Calculated properties

Compound, Case, Functional, Remark, Result
conversion of NH2OH and Si(OH)(OSiH3)3 to Si(OH)(ONH2)(OSiH3)2 and SiH3(OH) in an aqueous medium, "1 molar in pure water, molecules treated as undissociated, explicit solvent omitted", r2SCAN-D4/SMD//B3LYP-D4, checked against only a few measurements, change in Gibbs energy on reaction at 25 °C 15.3 kJ/mol
aqueous reaction H2O2 + H16OSi10 (SMILES O[SiH]1[SiH]2[SiH2][SiH]3[SiH2][SiH]([SiH2]2)[SiH2][SiH]1[SiH2]3) → H2O + H16O2Si10 (SMILES O[SiH]1O[SiH]2[SiH2][SiH]3[SiH2][SiH]([SiH2]2)[SiH2][SiH]1[SiH2]3), "1 molar in pure water, molecules treated as undissociated, explicit solvent omitted", ωB97M-V/SMD//B3LYP-D4, checked against only a few measurements, change in Gibbs energy on reaction at 25 °C -499.3 kJ/mol; electronic reaction energy -515.8 kJ/mol
conversion of CH3C(O)OOH and SiH(OH)(SiH3)2 to CH3COOH and Si(OH)2(SiH3)2 in an aqueous medium, "1 molar in pure water, molecules treated as undissociated, explicit solvent omitted", ωB97M-V/C-PCM//B3LYP-D4, checked against only a few measurements, change in Gibbs energy on reaction at 25 °C -430.1 kJ/mol
conversion of HF and Ge(OH)3(NHGeH3) to GeH3(NH2) and GeF(OH)3 in an aqueous medium, "1 molar in pure water, molecules treated as undissociated, explicit solvent omitted", ωB97M-V/SMD//B3LYP-D4, checked against only a few measurements; the continuum hydrates HF too weakly, change in Gibbs energy on reaction at 25 °C -36.4 kJ/mol; electronic reaction energy -31.1 kJ/mol
aq. reaction forming BF2(OH) plus Si(OH)4 from HF plus Si(OH)3(OBF(OH)), "1 molar in pure water, molecules treated as undissociated, explicit solvent omitted", r2SCAN-D4/SMD//B3LYP-D4, "ωB97M-V favors borates' fluorination far too much, to judge by measurements; the continuum hydrates HF too weakly", change in Gibbs energy on reaction at 25 °C -20.1 kJ/mol
conversion of HF and SiF2(NH2)(NHSiH3) to SiH3(NH2) and SiF3(NH2) in an aqueous medium, "1 molar in pure water, molecules treated as undissociated, explicit solvent omitted", ωB97M-V/C-PCM//B3LYP-D4, checked against only a few measurements, change in Gibbs energy on reaction at 25 °C -59.7 kJ/mol
conversion of Si(OH)3(OCH3) and H2O to CH3OH and Si(OH)4 in an aqueous medium, "1 molar in pure water, molecules treated as undissociated, explicit solvent omitted", LC-ωPBE-D3(BJ)/SMD//B3LYP-D4, checked against only a few measurements, change in Gibbs energy on reaction at 25 °C -9.3 kJ/mol
aqueous process that converts HCl + Ga(OH)2(NHGa(OH)2(H2O))(H2O) to Ga(OH)2(NH2)(H2O) + GaCl(OH)2(H2O), "1 molar in pure water, molecules treated as undissociated, explicit solvent omitted", PBE0-D3(BJ)/SMD//B3LYP-D4, checked against only a few measurements, change in Gibbs energy on reaction at 25 °C -74.9 kJ/mol